{"compound": "InGa3Sb3As", "space_group": "Pmm2", "system": "+0.75% uniaxial strain along [100]", "method": "PBEsol", "lowest q = 0 optical phonon frequency ν_opt (minus sign if imaginary) [1/cm]": 38.20}
{"compound": "Ru", "space_group": "R-3m", "method": "rev-vdW-DF2", "lowest q = 0 optical phonon frequency ν_opt (minus sign if imaginary) [1/cm]": 131.0}
{"compound": "tetragonal Na2InGaSe4", "space_group": "I-4, tetragonal", "method": "r2SCAN", "lowest q = 0 optical phonon frequency ν_opt (minus sign if imaginary) [1/cm]": 54.52, "average ε∞": 4.899, "long-wavelength index of refraction (isotropic average)": 2.213, "optical birefringence (extraordinary minus ordinary)": 0.027}
{"compound": "AlB2P3", "space_group": "P3m1", "system": "-0.75% uniaxial strain along [0001]", "method": "PBEsol", "lowest q = 0 optical phonon frequency ν_opt (minus sign if imaginary) [1/cm]": 106.9}